Computed values

Mn4Ni15Al (P4/mmm) by r²SCAN -> saturation magnetization 1.20 T, P(E$_{F}$) -35 %
tetragonal UCo$_{2}$Si$_{2}$ (I4/mmm, #139) by r²SCAN -> saturation magnetization 0.055 T, P(E$_{F}$) 14 %
orthorhombic CaMgNi$_{10}$ (Pmmm, #47) by r²SCAN -> saturation magnetization 0.39 T, P(E$_{F}$) -66 %
cubic La$_{2}$AuGe (Fm$\bar{3}$m, #225) by r²SCAN -> saturation magnetization 0.095 T, P(E$_{F}$) 50 %
triclinic Ag$_{2}$PbPuBr$_{8}$ (P$\bar{1}$, #2) by r2SCAN+U -> saturation magnetization 0.12 T
tetragonal Ru$_{4}$PtGa$_{5}$ (P4/mmm, #123) by r²SCAN -> saturation magnetization 0.030 T, P(E$_{F}$) -13 %
triclinic Mn$_{3}$Fe$_{3}$Te$_{2}$O$_{16}$ (P1, #1) by r2SCAN+U -> saturation magnetization 0.38 T
tetragonal NaGdCr$_{2}$O$_{8}$ (I$\bar{4}$m2, #119) by r²SCAN -> saturation magnetization 0.50 T
tetragonal Ti$_{2}$CrIr$_{2}$PdAl$_{2}$ (P$\bar{4}$m2, #115) by r²SCAN -> saturation magnetization 0.13 T, P(E$_{F}$) -43 %
tetragonal Sc$_{5}$Sn$_{2}$Sb (I4/mcm, #140) by r²SCAN -> saturation magnetization 0.15 T, P(E$_{F}$) 62 %
Hf5Zr3N2 (Ibam) by r²SCAN -> saturation magnetization 0.025 T, P(E$_{F}$) 1 %
rhombohedral Mn$_{3}$RhSe$_{6}$ (R3, #146) by r²SCAN -> saturation magnetization 0.68 T, P(E$_{F}$) 100 %
cubic WFe$_{2}$ (Fd$\bar{3}$m, #227) by r²SCAN -> saturation magnetization 1.51 T, P(E$_{F}$) 16 %
monoclinic Rb$_{5}$Hg$_{2}$F$_{12}$ (C2/m, #12) by r²SCAN -> saturation magnetization 0.091 T, P(E$_{F}$) -95 %
rhombohedral BaMgCuGa (R3m, #160) by r²SCAN -> saturation magnetization 0.018 T, P(E$_{F}$) 28 %
orthorhombic Ce$_{2}$Pt$_{8}$P (Amm2, #38) by r²SCAN -> saturation magnetization 0.11 T, P(E$_{F}$) 44 %
trigonal BaV$_{2}$SbO$_{8}$ (P$\bar{3}$, #147) by r2SCAN+U -> saturation magnetization 0.054 T, P(E$_{F}$) -51 %
monoclinic YSe$_{3}$O$_{9}$ (Cc, #9) by r²SCAN -> saturation magnetization 0.050 T
Sc5Mg2 (I4/mmm) by r²SCAN -> saturation magnetization 0.12 T, P(E$_{F}$) 15 %
rhombohedral Cu$_{2}$Cr$_{3}$HfSe$_{8}$ (R$\bar{3}$m, #166) by r²SCAN -> saturation magnetization 0.33 T, P(E$_{F}$) 54 %
Y2MnAl3 (P63/mmc) by r²SCAN -> saturation magnetization 0.35 T, P(E$_{F}$) 16 %
Sc2Al (P63/mmc) by r²SCAN -> saturation magnetization 0.14 T, P(E$_{F}$) 53 %
monoclinic Cs$_{2}$SrCo$_{3}$F$_{12}$ (C2/m, #12) by r2SCAN+U -> saturation magnetization 0.12 T
trigonal MnAm$_{6}$Ge$_{2}$S$_{14}$ (P3, #143) by r²SCAN -> saturation magnetization 0.93 T, P(E$_{F}$) 100 %